Calculated properties

[r2SCAN on HSE06 geometries] C [Fd-3m], Mg on C's site next to interstitial H, charge 0, spin 1/2, about Cs symmetry, nucleus: Mg with 1 H at 1.56 Å and 10 C at 1.80 to 2.49 Å, part of the defect, 1.8 Å from the atom with the most spin: atomic spin population (Voronoi partitioning) = 0.052 electrons
[PBEsol on HSE06 geometries] diamond cubic Si [Fd-3m, #227], Co interstitial defect next to a substitutional Ga atom, charge 0, spin 1, about C3v symmetry, nucleus: Si with 4 Si at 2.35 to 2.36 Å, 4.49 Å from the atom with the most spin, mean of 6 alike: atomic spin population (Voronoi partitioning) = 0.016 electrons
[HSE06] bixbyite Y₂O₃, H interstitial defect next to a H interstitial defect, charge -1, spin 1/2, about C3 symmetry, nucleus: Y with 6 O at 2.25 to 2.34 Å, 4.44 Å from the atom with the most spin, mean of 3 alike (remark: this charge is never the stable one): atomic spin population (Voronoi partitioning) = 0.001 electrons, p-projected spin magnetization within the atom's PAW sphere = 0.001 electrons, atomic d spin population ρd (PAW sphere) = 0.001 electrons
[PBEsol on HSE06 geometries] wurtzite GaN, Sc atom occupying a Ga lattice site next to a Fe atom occupying a Ga lattice site, charge +1, spin 2, about C1 symmetry, nucleus: Sc with 4 N at 2.04 to 2.13 Å, part of the defect, 3.2 Å from the atom with the most spin: atomic spin population (Voronoi partitioning) = 0.013 electrons
[PBEsol on HSE06 geometries] monoclinic HfO₂, Ta atom occupying a Hf lattice site next to a S atom occupying an O lattice site, charge 0, spin 1/2, on the O site with 3 Hf at a mean 2.08 Å, about C1 symmetry, nucleus: Hf with 7 O at 2.04 to 2.23 Å, 3.49 Å from the atom with the most spin: atomic spin population (Voronoi partitioning) = 0.010 electrons
[r2SCAN on HSE06 geometries] monoclinic ZrO₂ [P2₁/c, #14], La atom occupying a Zr lattice site next to a La atom occupying a Zr lattice site, charge -1, spin 1/2, about C1 symmetry, nucleus: La with 7 O at 2.25 to 2.44 Å, part of the defect, 4.38 Å from the atom with the most spin (remark: this charge is never the stable one): atomic spin population (Voronoi partitioning) = 0.002 electrons
[HSE06] zinc-blende GaP, Hg atom occupying a Ga lattice site, charge 0, spin 1/2, about Cs symmetry, nucleus: Hg with 4 P at 2.47 to 2.54 Å, part of the defect, 2.54 Å from the atom with the most spin (remark: probably depends on the cell's size; sensitive to the k-mesh): atomic spin population (Voronoi partitioning) = 0.052 electrons, PAW-sphere s spin population of the atom = -0.005 electrons, p-projected spin magnetization within the atom's PAW sphere = 0.023 electrons, atomic d spin population ρd (PAW sphere) = 0.024 electrons
[DD-PBE0 on HSE06 geometries] h-BN [P63/mmc], C on N's site next to Si on B's site, at the measured lattice, charge +1, spin 1/2, about Cs symmetry, nucleus: Si with 3 N at 1.67 to 1.94 Å and 1 C at 1.74 Å, part of the defect, 1.74 Å from the atom with the most spin: atomic spin population (Voronoi partitioning) = 0.025 electrons
[r2SCAN on HSE06 geometries] beta-Si3N4 [P63/m], C on N's site next to Mg on Si's site, charge 0, spin 1/2, on the N site with 3 Si at a mean 1.73 Å, about C1 symmetry, nucleus: Si with 3 N at 1.71 to 1.73 Å and 1 C at 1.91 Å, 1.91 Å from the atom with the most spin, the higher in isotropic coupling's size of 2 such: atomic spin population (Voronoi partitioning) = -0.001 electrons
[r2SCAN on HSE06 geometries] α-Al₂O₃ [R-3c, #167], Cu interstitial defect next to a Ga atom occupying an Al lattice site, charge 0, spin 1/2, about C3 symmetry, nucleus: O with 4 Al at 1.81 to 1.99 Å, 4.33 Å from the atom with the most spin, mean of 3 alike (remark: this charge is never the stable one): atomic spin population (Voronoi partitioning) = 0.005 electrons
[r2SCAN on HSE06 geometries] HfZrO₄ [Pc, #7], Zn atom occupying a Hf lattice site, polar orthorhombic phase, Hf and Zr in alternate (001) planes, charge -1, spin 1/2, about C1 symmetry, nucleus: Zn with 6 O at 2.09 to 2.26 Å, part of the defect, 2.09 Å from the atom with the most spin (remark: this charge is never the stable one): atomic spin population (Voronoi partitioning) = 0.000 electrons
[PBEsol on HSE06 geometries] hafnon (HfSiO₄), O vacancy next to a F atom occupying an O lattice site, charge -2, spin 1/2, about Cs symmetry, nucleus: Hf with 6 O at 2.09 to 2.33 Å and 1 F at 2.23 Å, 3.4 Å from the atom with the most spin: atomic spin population (Voronoi partitioning) = 0.042 electrons
[DD-PBE0 on HSE06 geometries] zinc-blende SiGe [F-43m, #216], Ni atom occupying a Si lattice site, an ordered alloy, charge -2, spin 1, about C3v symmetry, nucleus: Si with 4 Ge at 2.40 to 2.41 Å, 3.87 Å from the atom with the most spin, mean of 6 alike: atomic spin population (Voronoi partitioning) = 0.037 electrons
[HSE06] anatase TiO2 [I41/amd], N on O's site next to N on O's site, charge +1, spin 1/2, about Cs symmetry, nucleus: Ti with 5 O at 1.93 to 2.01 Å and 1 N at 2.05 Å, 2.05 Å from the atom with the most spin (remark: this charge is never the stable one): atomic spin population (Voronoi partitioning) = 0.139 electrons, p-projected spin magnetization within the atom's PAW sphere = 0.001 electrons, atomic d spin population ρd (PAW sphere) = 0.133 electrons
[r2SCAN on HSE06 geometries] zinc-blende InP [F-43m, #216], Ga atom occupying a P lattice site, charge +3, spin 1/2, about Cs symmetry, nucleus: In with 4 P at 2.54 to 2.59 Å, 5.72 Å from the atom with the most spin, mean of 2 alike (remark: this charge is never the stable one): atomic spin population (Voronoi partitioning) = 0.018 electrons
[DD-PBE0 on HSE06 geometries] 4H-SiC [P63mc], Ag on Si's site, 4H polytype, charge 0, spin 3/2, on the hexagonal site of Si, about C3v symmetry, nucleus: Si with 4 C at 1.84 to 1.89 Å, 3.11 Å from the atom with the most spin, mean of 6 alike: atomic spin population (Voronoi partitioning) = 0.014 electrons
[r2SCAN on HSE06 geometries] hexagonal La₂O₃ [P-3m1, #164], Hf atom occupying a La lattice site next to a F atom occupying an O lattice site, charge -1, spin 1/2, on the O site with 6 La at a mean 2.73 Å, about C1 symmetry, nucleus: La with 7 O at 2.32 to 2.79 Å, 6.68 Å from the atom with the most spin (remark: the cell is far too small for this state): atomic spin population (Voronoi partitioning) = 0.005 electrons
[r2SCAN on HSE06 geometries] β-Ga₂O₃, Os atom occupying a Ga lattice site, charge +2, spin 3/2, on the Ga site with 6 O at a mean 2.00 Å, about Cs symmetry, nucleus: Os with 6 O at 1.92 to 2.00 Å, part of the defect and with the most spin: atomic spin population (Voronoi partitioning) = 1.988 electrons
[r2SCAN on HSE06 geometries] c-In₂O₃, F interstitial defect next to a Hf atom occupying an In lattice site, charge +1, spin 1/2, on the In site with 6 O at a mean 2.19 Å, about C1 symmetry, nucleus: F with 1 Hf at 2.07 Å, 1 In at 2.17 Å and 1 O at 2.23 Å, part of the defect, 2.23 Å from the atom with the most spin (remark: a lower, rearranged state exists): atomic spin population (Voronoi partitioning) = 0.077 electrons
[HSE06] rutile GeO₂, Ge vacancy next to a Sb atom occupying a Ge lattice site, charge -2, spin 1/2, about C1 symmetry, nucleus: Sb with 6 O at 1.86 to 2.04 Å, part of the defect, 4.44 Å from the atom with the most spin: atomic spin population (Voronoi partitioning) = 0.000 electrons
[DD-PBE0 on HSE06 geometries] tetragonal rutile SnO₂, Zn atom occupying a Sn lattice site, charge 0, spin 1, about C2v symmetry, nucleus: Sn with 6 O at 2.01 to 2.14 Å, 2.14 Å from the atom with the most spin, mean of 2 alike (remark: a lower, rearranged state exists): atomic spin population (Voronoi partitioning) = -0.006 electrons
[HSE06] zinc-blende GaAs, Ga vacancy next to an As antisite on the Ga site, charge -2, spin 1/2, about Cs symmetry, nucleus: Ga with 4 As at 2.45 to 2.46 Å, 6.11 Å from the atom with the most spin, mean of 2 alike: atomic spin population (Voronoi partitioning) = 0.008 electrons, PAW-sphere s spin population of the atom = 0.003 electrons, p-projected spin magnetization within the atom's PAW sphere = 0.004 electrons
[PBEsol on HSE06 geometries] wurtzite AlN, Al vacancy next to a Be atom occupying an Al lattice site, charge -1, spin 3/2, about Cs symmetry, nucleus: Al with 4 N at 1.87 to 1.91 Å, 1.87 Å from the atom with the most spin, mean of 2 alike (remark: a state with opposed spins is lower; the ground state is unsure): atomic spin population (Voronoi partitioning) = 0.004 electrons